Calculated properties

Crystal; Functional; Remark; Energy change on dissociation at 0 K [eV]
cleavage of an isolated In(AsH₃)⁺ ion into AsH₃⁺ and a neutral indium atom; ωB97M-V//ωB97X-D3(BJ); not checked against measurements; 4.48